Computed values

monoclinic (P21/c) ZrO2 with Sc on 12.5% of the cation sites and compensating vacancies on 3.12% of the O sites, clamped to the polar phase's (111) plane at +2% biaxial strain, in its own lowest orientation, one quasi-random Zr28Sc4O62 cell by r2SCAN+rVV10 → density 5.688 g/cm³, effective polar phonon frequency 338 cm-1
elemental tantalum in Im-3m, cubic, bromine atoms randomly occupying tantalum lattice sites, 6.0 for every 100 atomic sites of the perfect crystal by PBEsol → density 16.4 g/cm³, volume change from the perfect crystal with as many sites (uncertain by 0.5 points or more) 0.8 %